Simulation summary

With HSE06 on r2SCAN geometries, we obtain for an O atom (bonded to 4 In; 3.55 Å from the defect) at an O vacancy holding one H (charge -1; as H on metal; the missing O was bonded to 2 In and 1 Zn; nearest metals In at 1.6 Å, In at 1.8 Å, Zn at 2.2 Å, Zn at 2.6 Å and In at 3.4 Å) in low-density amorphous structure of InGaZnO4 at 5.24 grams per cubic centimetre (remark: such values missed their lab check; a learned potential made the glass; metals trap two of the electrons, and in HSE06 such forms are almost never as stable as charge +1) a ¹⁷O QCC (C_Q) of 2.64 MHz.